{"compound": "single Al adatom at a close-packed step on vicinal V(110)", "method": "transition-state theory on r2SCAN+rVV10 with PBEsol's prefactor", "remark": "this method missed its lab check on barriers; the program warned about an electronic state", "on-terrace surface-diffusion hopping rate per path at 25 °C [s⁻¹]": 8.8e+08, "on-terrace surface-diffusion hopping rate per path at 100 °C [s⁻¹]": 4.3e+09, "on-terrace surface-diffusion hopping rate per path at 250 °C [s⁻¹]": 2.7e+10, "on-terrace surface-diffusion hopping rate per path at 400 °C [s⁻¹]": 7.4e+10}
{"compound": "Al/Al(111), single adatom at an A-type step with alternating Al and Cu edge atoms", "method": "transition-state theory on r2SCAN+rVV10", "remark": "this method missed its lab check on barriers; the added element's arrangement is assumed; only a scale, as the barrier is under 3 kT", "on-terrace surface-diffusion hopping rate per path at 25 °C [s⁻¹]": 3.6e+11, "on-terrace surface-diffusion hopping rate per path at 100 °C [s⁻¹]": 5.6e+11, "on-terrace surface-diffusion hopping rate per path at 250 °C [s⁻¹]": 9.3e+11, "on-terrace surface-diffusion hopping rate per path at 400 °C [s⁻¹]": 1.2e+12}
{"compound": "single Hf adatom at a close-packed step on vicinal Rh(100)", "method": "transition-state theory on RPBE with PBEsol's prefactor", "remark": "the same calculation in r2SCAN+rVV10 missed its lab check on barriers", "on-terrace surface-diffusion hopping rate per path at 25 °C [s⁻¹]": 0.00019, "on-terrace surface-diffusion hopping rate per path at 100 °C [s⁻¹]": 0.31, "on-terrace surface-diffusion hopping rate per path at 250 °C [s⁻¹]": 1400, "on-terrace surface-diffusion hopping rate per path at 400 °C [s⁻¹]": 150000}
{"compound": "a single Ru adatom at an A step (with a square microfacet), with Mn in every third site of its edge, of Ru(0001)", "method": "transition-state theory on PBEsol", "remark": "the same calculation in r2SCAN+rVV10 missed its lab check on barriers; a lower route may have been missed; the added element's arrangement is assumed", "on-terrace surface-diffusion hopping rate per path at 25 °C [s⁻¹]": 0.86, "on-terrace surface-diffusion hopping rate per path at 100 °C [s⁻¹]": 290, "on-terrace surface-diffusion hopping rate per path at 250 °C [s⁻¹]": 230000, "on-terrace surface-diffusion hopping rate per path at 400 °C [s⁻¹]": 9e+06}